According to r2SCAN meta-GGA, Ti (space group P6/mmm) (-1.2% uniaxial strain along [1-100]) has a softest optical mode frequency at q = 0 (negative if unstable) of 152.1 cm^-1.

At the PET-OMat-S (machine-learned potential) level, orthorhombic La<sub>2</sub>IrPd (space group Amm2, No. 38) shows a bulk elastic modulus of 77 GPa.